Relaxed structures from a DFT study of interstitial H near the interface of pseudomorphic Al0.5Ga0.5N on GaN(0001)

They can include metastable forms and reference structures, such as a clean host or a free molecule. Learned potentials proposed many of the starting structures, and made any amorphous part.

A periodic cell (Al40Ga120HN160, charge -1), relaxed in r2SCAN:
321
Lattice="12.7344 0 0 0 11.0283 0 0 0 25.6158" pbc="T T T"
N 3.183 1.838 0.684
N 6.371 1.841 0.735
N 9.552 1.839 0.682
N 1.597 4.601 0.691
N 4.781 4.596 0.734
N 7.958 4.595 0.688
N 11.143 4.604 0.736
N 3.195 7.35 0.734
N 0.002 7.353 0.682
N 6.368 7.353 0.69
N 9.549 7.35 0.736
N 4.783 10.11 0.69
N 7.958 10.113 0.735
N 11.106 10.088 0.745
N 0.003 1.882 0.783
N 1.632 10.089 0.782
Ga 4.769 0.917 1.337
Ga 7.97 0.923 1.348
Ga 11.148 0.913 1.343
Ga 3.178 3.672 1.337
Ga 6.375 3.679 1.35
Ga 9.551 3.673 1.336
Ga 1.591 6.437 1.335
Ga 4.784 6.435 1.35
Ga 7.957 6.43 1.337
Ga 11.149 6.443 1.347
Ga 6.365 9.192 1.337
Ga 12.732 9.197 1.342
Ga 1.59 0.918 1.352
Ga 0.007 3.7 1.363
Ga 3.208 9.186 1.363
Ga 9.542 9.186 1.365
N 1.598 0.923 3.318
N 4.776 0.919 3.303
N 7.963 0.922 3.311
N 11.14 0.921 3.313
N 0.004 3.691 3.327
N 3.185 3.677 3.303
N 6.372 3.678 3.31
N 9.551 3.677 3.303
N 1.595 6.436 3.303
N 4.782 6.433 3.311
N 7.958 6.431 3.303
N 11.145 6.438 3.311
N 0.001 9.188 3.313
N 3.198 9.187 3.326
N 6.368 9.19 3.304
N 9.544 9.187 3.328
Ga 0.002 1.843 3.929
Ga 3.186 1.84 3.936
Ga 6.369 1.838 3.931
Ga 9.554 1.841 3.937
Ga 1.597 4.601 3.939
Ga 4.777 4.595 3.931
Ga 7.962 4.596 3.935
Ga 11.142 4.6 3.936
Ga 0.004 7.354 3.937
Ga 3.188 7.351 3.937
Ga 6.371 7.354 3.935
Ga 9.55 7.351 3.937
Ga 1.597 10.108 3.929
Ga 4.782 10.111 3.941
Ga 7.958 10.111 3.938
Ga 11.143 10.109 3.933
N 0.002 1.84 5.896
N 3.188 1.84 5.899
N 6.369 1.84 5.894
N 9.552 1.841 5.899
N 1.597 4.598 5.901
N 4.778 4.596 5.895
N 7.961 4.596 5.897
N 11.143 4.598 5.899
N 0.003 7.352 5.9
N 3.187 7.352 5.899
N 6.37 7.354 5.897
N 9.552 7.351 5.9
N 1.595 10.11 5.896
N 4.78 10.112 5.902
N 7.959 10.112 5.9
N 11.145 10.11 5.898
Ga 1.593 0.92 6.522
Ga 4.779 0.922 6.526
Ga 7.96 0.921 6.526
Ga 11.146 0.921 6.522
Ga 0.002 3.678 6.523
Ga 3.187 3.678 6.526
Ga 6.369 3.677 6.524
Ga 9.553 3.678 6.526
Ga 1.595 6.435 6.527
Ga 4.778 6.434 6.525
Ga 7.961 6.434 6.526
Ga 11.145 6.435 6.527
Ga 0.003 9.192 6.522
Ga 3.186 9.192 6.524
Ga 6.37 9.192 6.528
Ga 9.553 9.192 6.524
N 1.594 0.92 8.485
N 4.778 0.921 8.485
N 7.96 0.921 8.487
N 11.145 0.921 8.483
N 0.002 3.678 8.486
N 3.187 3.678 8.485
N 6.369 3.677 8.486
N 9.553 3.678 8.485
N 1.595 6.435 8.486
N 4.778 6.434 8.487
N 7.961 6.434 8.485
N 11.145 6.435 8.488
N 0.003 9.192 8.483
N 3.186 9.191 8.486
N 6.37 9.191 8.486
N 9.552 9.191 8.486
Ga 0.001 1.839 9.115
Ga 3.187 1.84 9.114
Ga 6.368 1.839 9.118
Ga 9.555 1.84 9.114
Ga 1.595 4.597 9.114
Ga 4.777 4.596 9.117
Ga 7.962 4.597 9.115
Ga 11.144 4.596 9.117
Ga 0.004 7.355 9.114
Ga 3.185 7.353 9.117
Ga 6.371 7.354 9.115
Ga 9.552 7.353 9.117
Ga 1.593 10.11 9.115
Ga 4.779 10.111 9.114
Ga 7.96 10.11 9.117
Ga 11.146 10.111 9.113
N 0 1.838 11.075
N 3.188 1.841 11.07
N 6.367 1.839 11.077
N 9.555 1.841 11.07
N 1.597 4.598 11.07
N 4.776 4.595 11.076
N 7.963 4.598 11.071
N 11.142 4.595 11.076
N 0.005 7.355 11.07
N 3.184 7.352 11.076
N 6.372 7.355 11.071
N 9.55 7.352 11.076
N 1.592 10.109 11.075
N 4.78 10.112 11.071
N 7.959 10.109 11.076
N 11.147 10.112 11.069
Ga 1.596 0.921 11.701
Ga 4.776 0.919 11.713
Ga 7.963 0.921 11.703
Ga 11.143 0.919 11.712
Ga 0.004 3.678 11.701
Ga 3.185 3.676 11.713
Ga 6.371 3.679 11.704
Ga 9.551 3.676 11.713
Ga 1.593 6.434 11.713
Ga 4.779 6.436 11.704
Ga 7.959 6.434 11.714
Ga 11.146 6.436 11.702
Ga 0.001 9.191 11.713
Ga 3.188 9.193 11.702
Ga 6.368 9.19 11.713
Ga 9.555 9.193 11.702
N 1.627 0.939 13.653
N 4.748 0.903 13.678
N 7.993 0.939 13.654
N 11.114 0.903 13.677
N 0.035 3.696 13.652
N 3.156 3.66 13.678
N 6.402 3.697 13.655
N 9.521 3.66 13.678
N 1.564 6.417 13.677
N 7.93 6.417 13.679
N 4.811 6.454 13.655
N 11.177 6.454 13.653
N 3.219 9.21 13.654
N 6.339 9.173 13.678
N 9.585 9.21 13.654
N 12.706 9.174 13.677
Ga 0.004 1.841 14.272
Al 3.188 1.84 14.261
Ga 6.372 1.841 14.274
Al 9.553 1.84 14.261
Al 1.595 4.597 14.26
Ga 4.78 4.599 14.276
Al 7.962 4.598 14.263
Ga 11.147 4.598 14.272
Al 0.003 7.353 14.261
Ga 3.188 7.355 14.274
Al 6.37 7.354 14.264
Ga 9.555 7.355 14.274
Ga 1.597 10.112 14.273
Al 4.779 10.111 14.262
Ga 7.963 10.111 14.274
Al 11.145 10.111 14.26
N 3.155 1.821 16.152
N 9.519 1.822 16.153
N 0.033 1.857 16.226
N 6.4 1.859 16.228
N 1.562 4.577 16.15
N 4.809 4.616 16.23
N 7.928 4.58 16.155
N 11.175 4.614 16.226
N 6.338 7.336 16.157
N 12.705 7.332 16.153
N 3.218 7.371 16.229
N 9.583 7.371 16.228
N 1.626 10.127 16.227
N 4.747 10.091 16.153
N 7.991 10.128 16.228
N 11.112 10.091 16.151
Al 1.6 0.923 16.795
Ga 4.772 0.915 16.803
Al 7.965 0.923 16.797
Ga 11.137 0.916 16.8
Al 0.008 3.681 16.796
Ga 3.179 3.675 16.802
Al 6.375 3.682 16.801
Ga 9.546 3.676 16.802
Ga 1.589 6.428 16.803
Al 4.784 6.439 16.803
Ga 7.954 6.432 16.809
Al 11.148 6.436 16.798
Al 3.193 9.194 16.799
Ga 6.363 9.188 16.81
Al 9.558 9.194 16.798
Ga 12.73 9.186 16.801
N 1.633 0.942 18.681
N 7.993 0.939 18.685
N 0.038 3.7 18.683
N 6.405 3.7 18.691
N 4.814 6.458 18.693
N 11.176 6.451 18.685
N 3.225 9.211 18.686
N 9.588 9.211 18.686
N 4.75 0.9 18.755
N 11.111 0.904 18.75
N 3.156 3.663 18.754
N 9.52 3.664 18.754
N 1.567 6.412 18.755
N 7.93 6.42 18.764
N 6.34 9.175 18.765
N 12.706 9.169 18.751
Ga 0.011 1.845 19.329
Al 3.187 1.84 19.322
Ga 6.378 1.845 19.338
Al 9.543 1.841 19.323
Al 1.589 4.591 19.338
Ga 4.786 4.604 19.34
Al 7.958 4.598 19.337
Ga 11.155 4.598 19.34
Al 12.733 7.342 19.324
Ga 3.193 7.361 19.343
Al 6.366 7.354 19.341
Ga 9.565 7.362 19.345
Ga 1.604 10.115 19.33
Al 4.773 10.108 19.341
Ga 7.974 10.115 19.345
Al 11.141 10.108 19.327
N 3.166 1.827 21.2
N 9.499 1.83 21.199
N 1.558 4.566 21.225
N 7.925 4.585 21.225
N 6.335 7.339 21.229
N 12.702 7.307 21.2
N 4.741 10.091 21.23
N 11.115 10.091 21.205
N 0.035 1.854 21.274
N 6.4 1.863 21.293
N 4.81 4.622 21.296
N 11.178 4.604 21.296
N 3.214 7.375 21.3
N 9.591 7.378 21.302
N 1.626 10.129 21.275
N 8.001 10.13 21.302
Al 1.613 0.929 21.847
Ga 11.122 0.924 21.842
Ga 12.73 9.165 21.843
Ga 4.768 0.919 21.87
Al 7.966 0.928 21.869
Al 0.008 3.661 21.889
Ga 3.179 3.67 21.869
Al 6.375 3.687 21.871
Ga 9.541 3.671 21.869
Ga 1.583 6.42 21.872
Al 4.782 6.445 21.875
Ga 7.957 6.439 21.876
Al 11.154 6.428 21.872
Al 3.179 9.203 21.891
Ga 6.363 9.193 21.878
Al 9.581 9.207 21.895
N 1.698 0.978 23.702
N 4.756 0.905 23.826
N 7.98 0.948 23.761
N 11.028 0.953 23.753
N 0.04 3.662 23.777
N 3.167 3.665 23.826
N 6.406 3.708 23.764
N 9.503 3.672 23.825
N 1.569 6.387 23.827
N 7.932 6.432 23.831
N 11.177 6.428 23.764
N 4.815 6.468 23.767
N 12.709 9.07 23.754
N 3.2 9.228 23.778
N 6.341 9.181 23.833
N 9.638 9.24 23.785
Ga 0.002 1.719 24.424
Al 3.196 1.843 24.392
Ga 6.373 1.846 24.394
Al 9.529 1.851 24.388
Al 1.586 4.569 24.403
Ga 4.783 4.612 24.394
Al 7.958 4.611 24.402
Ga 11.16 4.572 24.393
Al 0.002 7.319 24.388
Ga 3.179 7.375 24.392
Al 6.369 7.364 24.404
Ga 9.58 7.382 24.394
Al 4.761 10.11 24.402
Ga 7.997 10.116 24.393
Ga 1.494 10.166 24.424
Al 11.281 10.187 24.443
H 12.719 11.018 25.028

A periodic cell (Al40Ga120HN160, charge -1), relaxed in r2SCAN:
321
Lattice="12.7344 0 0 0 11.0283 0 0 0 25.6158" pbc="T T T"
N 3.182 1.834 0.682
N 6.375 1.831 0.734
N 9.549 1.835 0.689
N 12.73 1.832 0.735
N 1.552 4.569 0.745
N 7.963 4.592 0.689
N 11.138 4.594 0.735
N 6.364 7.347 0.684
N 12.732 7.349 0.682
N 9.551 7.351 0.734
N 1.589 10.114 0.736
N 4.777 10.111 0.691
N 7.962 10.105 0.733
N 11.138 10.105 0.687
N 4.812 4.571 0.782
N 3.183 7.392 0.783
Ga 1.595 0.925 1.347
Ga 4.772 0.918 1.335
Ga 7.965 0.916 1.349
Ga 11.137 0.911 1.337
Ga 3.179 3.678 1.342
Ga 9.546 3.674 1.336
Ga 1.594 6.423 1.343
Ga 7.95 6.426 1.336
Ga 11.15 6.433 1.348
Ga 6.359 9.181 1.336
Ga 9.556 9.189 1.349
Ga 12.731 9.183 1.335
Ga 6.388 3.667 1.362
Ga 12.723 3.668 1.364
Ga 4.77 6.427 1.351
Ga 3.188 9.21 1.363
N 1.591 0.92 3.311
N 4.775 0.917 3.303
N 7.962 0.915 3.311
N 11.139 0.913 3.303
N 3.181 3.67 3.313
N 6.379 3.669 3.326
N 9.548 3.672 3.304
N 12.725 3.669 3.328
N 1.587 6.431 3.313
N 4.778 6.432 3.318
N 7.956 6.429 3.303
N 11.143 6.431 3.31
N 3.185 9.2 3.326
N 6.365 9.186 3.303
N 9.552 9.187 3.309
N 12.731 9.187 3.303
Ga 3.184 1.836 3.937
Ga 6.368 1.832 3.936
Ga 9.551 1.836 3.935
Ga 12.731 1.832 3.937
Ga 1.589 4.591 3.933
Ga 4.777 4.59 3.929
Ga 7.962 4.593 3.94
Ga 11.138 4.592 3.937
Ga 6.367 7.349 3.936
Ga 9.549 7.348 3.93
Ga 0 7.35 3.937
Ga 3.182 7.353 3.929
Ga 1.588 10.11 3.935
Ga 4.778 10.111 3.939
Ga 7.958 10.104 3.931
Ga 11.143 10.106 3.935
N 3.183 1.833 5.899
N 6.367 1.833 5.899
N 9.55 1.835 5.897
N 12.732 1.833 5.9
N 1.59 4.592 5.898
N 4.776 4.591 5.896
N 7.96 4.594 5.901
N 11.139 4.593 5.9
N 9.55 7.349 5.894
N 3.183 7.35 5.896
N 6.368 7.35 5.898
N 12.732 7.35 5.899
N 1.589 10.107 5.899
N 4.777 10.108 5.901
N 7.959 10.106 5.895
N 11.141 10.106 5.896
Ga 1.591 0.916 6.527
Ga 4.775 0.917 6.527
Ga 7.959 0.915 6.525
Ga 11.141 0.915 6.526
Ga 3.183 3.674 6.522
Ga 6.366 3.673 6.524
Ga 9.55 3.673 6.527
Ga 12.733 3.673 6.524
Ga 1.591 6.43 6.522
Ga 4.774 6.43 6.522
Ga 7.959 6.431 6.526
Ga 11.14 6.431 6.526
Ga 3.182 9.187 6.523
Ga 6.367 9.187 6.526
Ga 9.549 9.187 6.524
Ga 12.733 9.188 6.526
N 1.59 0.916 8.488
N 4.775 0.916 8.486
N 7.958 0.915 8.487
N 11.141 0.916 8.485
N 3.183 3.673 8.483
N 6.366 3.673 8.486
N 9.55 3.672 8.486
N 12.732 3.673 8.486
N 1.59 6.431 8.483
N 4.774 6.43 8.485
N 7.958 6.431 8.485
N 11.14 6.43 8.487
N 3.182 9.188 8.486
N 6.367 9.187 8.485
N 9.549 9.187 8.486
N 12.733 9.188 8.485
Ga 3.184 1.836 9.114
Ga 6.366 1.835 9.117
Ga 9.551 1.835 9.115
Ga 12.732 1.835 9.117
Ga 1.592 4.593 9.112
Ga 4.773 4.591 9.115
Ga 7.959 4.593 9.114
Ga 11.14 4.591 9.117
Ga 0 7.35 9.114
Ga 3.181 7.348 9.114
Ga 6.367 7.35 9.114
Ga 9.549 7.349 9.117
Ga 1.59 10.105 9.116
Ga 4.775 10.107 9.114
Ga 7.957 10.105 9.117
Ga 11.142 10.107 9.115
N 3.185 1.836 11.07
N 6.364 1.833 11.076
N 9.552 1.836 11.071
N 12.73 1.833 11.076
N 1.593 4.593 11.069
N 4.772 4.59 11.075
N 7.96 4.593 11.07
N 11.139 4.591 11.076
N 3.18 7.348 11.075
N 9.547 7.348 11.076
N 0.001 7.35 11.07
N 6.369 7.35 11.07
N 1.588 10.105 11.076
N 4.777 10.107 11.07
N 7.956 10.105 11.076
N 11.143 10.108 11.071
Ga 1.592 0.917 11.702
Ga 4.772 0.915 11.712
Ga 7.96 0.917 11.703
Ga 11.139 0.915 11.714
Ga 0 3.674 11.702
Ga 3.18 3.672 11.712
Ga 6.368 3.674 11.702
Ga 9.548 3.672 11.713
Ga 1.589 6.429 11.712
Ga 4.776 6.431 11.701
Ga 7.956 6.429 11.713
Ga 11.143 6.431 11.703
Ga 3.184 9.188 11.701
Ga 6.364 9.186 11.713
Ga 9.551 9.188 11.703
Ga 12.731 9.186 11.713
N 1.623 0.935 13.653
N 4.744 0.898 13.677
N 7.991 0.935 13.655
N 11.11 0.899 13.679
N 0.031 3.692 13.653
N 3.152 3.655 13.677
N 6.399 3.692 13.654
N 9.519 3.655 13.678
N 1.559 6.412 13.677
N 4.807 6.449 13.653
N 7.928 6.412 13.678
N 11.173 6.449 13.654
N 3.215 9.206 13.652
N 6.336 9.17 13.677
N 9.582 9.207 13.655
N 12.701 9.17 13.678
Ga 0 1.836 14.274
Al 3.183 1.835 14.261
Ga 6.368 1.836 14.274
Al 9.55 1.836 14.264
Al 1.591 4.592 14.26
Ga 4.777 4.593 14.273
Al 7.959 4.592 14.261
Ga 11.143 4.593 14.274
Al -0.001 7.35 14.261
Al 6.367 7.35 14.261
Ga 3.184 7.35 14.272
Ga 9.551 7.351 14.274
Ga 1.593 10.107 14.272
Al 4.775 10.107 14.259
Ga 7.96 10.108 14.275
Al 11.142 10.107 14.263
N 3.15 1.814 16.153
N 9.518 1.817 16.157
N 0.029 1.852 16.228
N 6.398 1.852 16.228
N 1.558 4.572 16.151
N 4.806 4.609 16.226
N 7.927 4.572 16.153
N 11.171 4.609 16.228
N 6.335 7.331 16.152
N 12.699 7.331 16.152
N 3.213 7.367 16.225
N 9.58 7.368 16.228
N 1.621 10.123 16.225
N 4.742 10.087 16.15
N 7.989 10.126 16.23
N 11.108 10.09 16.154
Al 1.594 0.917 16.798
Ga 4.769 0.91 16.803
Al 7.963 0.921 16.803
Ga 11.134 0.913 16.809
Al 0.003 3.676 16.798
Ga 3.175 3.667 16.801
Al 6.373 3.675 16.799
Ga 9.543 3.67 16.809
Ga 1.583 6.426 16.8
Al 4.78 6.433 16.795
Ga 7.952 6.425 16.803
Al 11.145 6.432 16.797
Al 3.188 9.191 16.796
Ga 6.359 9.185 16.802
Al 9.555 9.191 16.801
Ga 12.726 9.185 16.802
N 1.622 0.933 18.685
N 7.995 0.94 18.693
N 0.033 3.693 18.685
N 6.405 3.692 18.686
N 11.173 6.448 18.684
N 4.813 6.452 18.68
N 3.219 9.21 18.683
N 9.586 9.21 18.691
N 4.747 0.893 18.755
N 11.111 0.902 18.763
N 3.152 3.65 18.751
N 9.52 3.657 18.764
N 1.556 6.413 18.75
N 7.93 6.41 18.755
N 6.336 9.173 18.754
N 12.7 9.174 18.754
Ga 0.011 1.843 19.345
Al 3.179 1.823 19.324
Ga 6.373 1.842 19.343
Al 9.546 1.835 19.341
Al 1.587 4.589 19.327
Ga 4.784 4.596 19.33
Al 7.953 4.589 19.341
Ga 11.154 4.597 19.344
Al 6.367 7.349 19.322
Ga 3.192 7.355 19.329
Ga 9.558 7.355 19.337
Al 12.723 7.35 19.322
Ga 1.601 10.108 19.34
Al 4.769 10.1 19.337
Ga 7.966 10.114 19.34
Al 11.138 10.107 19.337
N 3.148 1.789 21.2
N 9.516 1.82 21.228
N 1.561 4.572 21.205
N 7.921 4.572 21.23
N 6.346 7.337 21.2
N 12.679 7.339 21.198
N 4.738 10.075 21.225
N 11.105 10.095 21.225
N 0.037 1.859 21.302
N 6.395 1.857 21.299
N 4.807 4.61 21.275
N 11.181 4.611 21.302
N 3.216 7.363 21.274
N 9.58 7.373 21.293
N 1.624 10.114 21.295
N 7.991 10.132 21.296
Ga 3.176 3.647 21.843
Ga 1.568 6.434 21.842
Al 4.793 6.439 21.847
Al 1.6 0.909 21.872
Ga 4.763 0.902 21.872
Al 7.962 0.927 21.875
Ga 11.137 0.92 21.875
Al 0.027 3.688 21.895
Al 6.359 3.684 21.89
Ga 9.544 3.675 21.878
Ga 7.948 6.428 21.869
Al 11.146 6.437 21.869
Al 3.189 9.17 21.889
Ga 6.359 9.18 21.869
Al 9.555 9.196 21.871
Ga 12.722 9.181 21.869
N 4.879 6.488 23.702
N 1.623 0.909 23.764
N 4.749 0.869 23.827
N 7.996 0.949 23.767
N 11.112 0.913 23.831
N 3.155 3.552 23.755
N 0.084 3.721 23.785
N 6.381 3.709 23.778
N 9.522 3.663 23.832
N 7.936 6.414 23.826
N 1.474 6.462 23.753
N 11.16 6.457 23.761
N 3.22 9.171 23.777
N 6.347 9.174 23.826
N 9.586 9.218 23.764
N 12.683 9.181 23.824
Al 3.182 1.801 24.388
Al 9.55 1.845 24.403
Ga 0.026 1.863 24.393
Ga 6.359 1.856 24.392
Ga 4.675 4.647 24.423
Al 7.942 4.591 24.402
Ga 11.178 4.598 24.393
Al 1.727 4.669 24.443
Ga 3.182 7.228 24.424
Al 6.376 7.353 24.391
Ga 9.553 7.356 24.394
Al 12.709 7.361 24.388
Ga 1.606 10.082 24.393
Al 4.766 10.078 24.403
Ga 7.963 10.121 24.393
Al 11.138 10.12 24.402
H 3.166 5.499 25.026

A periodic cell (Al40Ga120HN160, charge -1), relaxed in r2SCAN:
321
Lattice="12.7344 0 0 0 11.0283 0 0 0 25.6158" pbc="T T T"
N 3.222 1.82 0.746
N 6.377 1.844 0.734
N 9.546 1.841 0.688
N 1.595 4.641 0.746
N 4.78 4.6 0.726
N 7.961 4.598 0.686
N 11.149 4.598 0.728
N 3.192 7.364 0.736
N 6.37 7.354 0.686
N 9.554 7.354 0.732
N 12.732 7.361 0.691
N 1.595 10.116 0.729
N 4.782 10.108 0.69
N 7.963 10.114 0.734
N 11.137 10.106 0.688
N 12.703 1.822 0.779
Ga 7.966 0.929 1.348
Ga 11.124 0.911 1.348
Ga 3.175 3.673 1.347
Ga 6.372 3.682 1.346
Ga 9.552 3.676 1.335
Ga 4.78 6.438 1.347
Ga 7.956 6.432 1.335
Ga 11.154 6.436 1.348
Ga 3.192 9.203 1.346
Ga 6.364 9.188 1.337
Ga 9.558 9.193 1.349
Ga 12.731 9.196 1.334
Ga 1.599 0.934 1.354
Ga 4.789 0.911 1.351
Ga 0.016 3.677 1.355
Ga 1.59 6.453 1.351
N 1.596 0.922 3.32
N 4.787 0.916 3.32
N 7.963 0.923 3.31
N 11.133 0.916 3.316
N 0.002 3.682 3.32
N 3.188 3.681 3.316
N 6.372 3.681 3.309
N 9.551 3.678 3.302
N 1.592 6.448 3.32
N 4.78 6.438 3.309
N 7.96 6.434 3.3
N 11.147 6.438 3.31
N 3.189 9.198 3.31
N 6.369 9.19 3.302
N 9.553 9.192 3.31
N 12.733 9.195 3.303
Ga 3.19 1.84 3.933
Ga 6.372 1.841 3.936
Ga 9.551 1.842 3.939
Ga 12.733 1.839 3.929
Ga 1.595 4.604 3.933
Ga 4.778 4.599 3.934
Ga 7.963 4.598 3.933
Ga 11.144 4.598 3.933
Ga 0.001 7.36 3.939
Ga 3.188 7.36 3.935
Ga 6.371 7.355 3.934
Ga 9.552 7.354 3.93
Ga 1.593 10.112 3.933
Ga 4.781 10.111 3.94
Ga 7.96 10.112 3.931
Ga 11.144 10.111 3.939
N 0.001 1.841 5.896
N 3.187 1.841 5.898
N 6.371 1.843 5.899
N 9.552 1.843 5.9
N 1.594 4.6 5.898
N 4.779 4.599 5.897
N 7.962 4.599 5.895
N 11.143 4.599 5.896
N 0 7.357 5.9
N 3.188 7.356 5.899
N 6.371 7.355 5.896
N 9.552 7.355 5.894
N 1.594 10.111 5.897
N 4.779 10.111 5.901
N 7.961 10.113 5.894
N 11.144 10.111 5.9
Ga 1.593 0.922 6.522
Ga 4.778 0.923 6.523
Ga 7.961 0.922 6.526
Ga 11.145 0.923 6.524
Ga 0.002 3.679 6.522
Ga 3.186 3.68 6.522
Ga 6.37 3.68 6.526
Ga 9.553 3.68 6.525
Ga 1.594 6.437 6.523
Ga 4.778 6.437 6.525
Ga 7.962 6.436 6.523
Ga 11.143 6.436 6.525
Ga 0.002 9.194 6.527
Ga 3.185 9.194 6.527
Ga 6.371 9.193 6.525
Ga 9.552 9.192 6.524
N 1.593 0.922 8.485
N 4.778 0.922 8.483
N 7.96 0.921 8.487
N 11.144 0.922 8.483
N 0.001 3.679 8.485
N 3.186 3.68 8.482
N 6.369 3.679 8.487
N 9.552 3.68 8.484
N 1.594 6.437 8.483
N 4.777 6.436 8.486
N 7.961 6.436 8.483
N 11.143 6.436 8.486
N 0.002 9.194 8.485
N 3.185 9.194 8.488
N 6.37 9.193 8.484
N 9.552 9.193 8.486
Ga 0.001 1.841 9.114
Ga 3.186 1.842 9.112
Ga 6.368 1.841 9.116
Ga 9.554 1.842 9.114
Ga 1.595 4.599 9.111
Ga 4.776 4.598 9.116
Ga 7.962 4.599 9.114
Ga 11.143 4.597 9.116
Ga 0.003 7.356 9.113
Ga 3.184 7.355 9.116
Ga 6.37 7.356 9.114
Ga 9.551 7.354 9.116
Ga 1.592 10.113 9.116
Ga 4.779 10.113 9.113
Ga 7.96 10.111 9.117
Ga 11.145 10.113 9.114
N -0.001 1.839 11.074
N 3.187 1.842 11.069
N 6.367 1.84 11.075
N 9.554 1.842 11.07
N 1.595 4.599 11.068
N 4.775 4.597 11.075
N 7.963 4.6 11.07
N 11.141 4.597 11.075
N 0.003 7.356 11.069
N 3.183 7.354 11.075
N 6.371 7.356 11.07
N 9.55 7.354 11.075
N 1.591 10.111 11.075
N 4.78 10.113 11.07
N 7.958 10.111 11.076
N 11.146 10.113 11.07
Ga 1.595 0.923 11.701
Ga 4.775 0.921 11.712
Ga 7.962 0.923 11.702
Ga 11.142 0.921 11.712
Ga 0.003 3.68 11.701
Ga 3.183 3.678 11.711
Ga 6.37 3.68 11.702
Ga 9.55 3.678 11.712
Ga 1.591 6.435 11.711
Ga 4.779 6.437 11.702
Ga 7.959 6.435 11.713
Ga 11.145 6.437 11.701
Ga -0.001 9.192 11.712
Ga 3.187 9.194 11.701
Ga 6.367 9.192 11.713
Ga 9.553 9.194 11.703
N 1.625 0.94 13.653
N 4.746 0.904 13.676
N 7.992 0.94 13.653
N 11.112 0.904 13.677
N 0.033 3.697 13.652
N 3.154 3.661 13.676
N 6.401 3.697 13.653
N 9.521 3.661 13.677
N 1.562 6.418 13.675
N 7.929 6.419 13.678
N 4.809 6.455 13.653
N 11.175 6.455 13.653
N 3.217 9.212 13.652
N 6.338 9.176 13.678
N 9.583 9.212 13.654
N 12.704 9.175 13.676
Ga 0.002 1.841 14.272
Al 3.186 1.841 14.259
Ga 6.37 1.841 14.273
Al 9.552 1.841 14.261
Al 1.594 4.598 14.259
Ga 4.779 4.599 14.273
Al 7.961 4.599 14.261
Ga 11.145 4.599 14.273
Al 0.002 7.355 14.259
Ga 3.187 7.356 14.272
Al 6.37 7.356 14.262
Ga 9.553 7.357 14.274
Ga 1.595 10.112 14.273
Al 4.777 10.112 14.261
Ga 7.962 10.114 14.276
Al 11.144 10.112 14.261
N 1.56 4.579 16.149
N 12.703 7.335 16.149
N 3.153 1.821 16.15
N 9.518 1.821 16.152
N 0.03 1.857 16.226
N 6.399 1.857 16.227
N 4.809 4.616 16.227
N 7.928 4.58 16.152
N 11.172 4.616 16.227
N 6.337 7.338 16.153
N 3.215 7.372 16.225
N 9.581 7.374 16.229
N 1.623 10.127 16.227
N 4.745 10.092 16.152
N 7.99 10.13 16.231
N 11.11 10.092 16.152
Al 1.598 0.923 16.795
Ga 4.77 0.916 16.803
Al 7.965 0.925 16.802
Ga 11.134 0.916 16.803
Al 0.006 3.682 16.794
Ga 3.178 3.674 16.799
Al 6.375 3.681 16.796
Ga 9.543 3.673 16.802
Ga 1.585 6.432 16.801
Al 4.782 6.441 16.796
Ga 7.952 6.432 16.805
Al 11.149 6.441 16.797
Al 3.192 9.194 16.798
Ga 6.36 9.19 16.807
Al 9.557 9.197 16.802
Ga 12.726 9.186 16.803
N 1.628 0.938 18.681
N 7.994 0.944 18.693
N 0.034 3.7 18.68
N 3.156 3.662 18.75
N 6.409 3.696 18.683
N 4.814 6.463 18.683
N 11.178 6.461 18.684
N 3.225 9.21 18.686
N 9.587 9.216 18.692
N 4.746 0.902 18.754
N 11.109 0.901 18.755
N 9.517 3.658 18.754
N 1.561 6.418 18.752
N 7.929 6.419 18.759
N 6.336 9.178 18.762
N 12.7 9.17 18.756
Ga 0.008 1.844 19.328
Al 3.18 1.837 19.326
Ga 6.373 1.845 19.343
Al 9.549 1.837 19.339
Al 1.589 4.595 19.325
Ga 4.793 4.607 19.323
Al 7.956 4.595 19.333
Ga 11.147 4.605 19.324
Al -0.001 7.349 19.338
Ga 3.191 7.356 19.341
Al 6.364 7.356 19.335
Ga 9.561 7.362 19.338
Ga 1.601 10.108 19.326
Al 4.77 10.112 19.341
Ga 7.968 10.12 19.341
Al 11.141 10.111 19.34
N 3.145 1.82 21.204
N 9.519 1.82 21.228
N 1.558 4.572 21.203
N 7.928 4.582 21.22
N 6.336 7.344 21.223
N 12.704 7.324 21.226
N 4.736 10.096 21.23
N 11.112 10.093 21.228
N 0.032 1.857 21.274
N 6.393 1.859 21.299
N 4.83 4.628 21.265
N 11.161 4.625 21.268
N 3.214 7.363 21.296
N 9.583 7.38 21.294
N 1.625 10.109 21.27
N 7.992 10.136 21.297
Al 1.596 0.905 21.843
Ga 3.194 3.683 21.837
Al 12.727 3.687 21.842
Ga 4.744 0.928 21.898
Al 7.963 0.931 21.876
Ga 11.148 0.923 21.892
Al 6.377 3.685 21.866
Ga 9.544 3.675 21.867
Ga 1.584 6.403 21.897
Al 4.786 6.441 21.866
Ga 7.952 6.435 21.868
Al 11.148 6.439 21.867
Al 3.187 9.186 21.872
Ga 6.356 9.197 21.873
Al 9.559 9.203 21.873
Ga 12.729 9.178 21.871
N 1.622 0.856 23.7
N 3.244 3.711 23.747
N 12.698 3.733 23.698
N 4.697 0.926 23.848
N 11.127 0.911 23.84
N 7.99 0.951 23.768
N 6.423 3.703 23.758
N 9.508 3.661 23.823
N 1.559 6.36 23.848
N 7.926 6.424 23.826
N 4.829 6.473 23.758
N 11.168 6.464 23.76
N 12.697 9.146 23.826
N 3.223 9.188 23.764
N 6.331 9.19 23.83
N 9.587 9.223 23.765
Ga 6.345 1.845 24.391
Al 9.562 1.839 24.4
Ga 0.103 1.897 24.422
Al 3.048 1.923 24.446
Al 1.598 4.436 24.446
Ga 4.807 4.616 24.375
Al 7.96 4.598 24.4
Ga 11.136 4.606 24.381
Al 0.008 7.323 24.403
Ga 3.178 7.327 24.392
Al 6.366 7.368 24.4
Ga 9.559 7.368 24.392
Ga 1.597 10.091 24.38
Al 4.755 10.129 24.403
Ga 7.965 10.127 24.394
Al 11.152 10.121 24.4
H 1.619 2.773 25.043
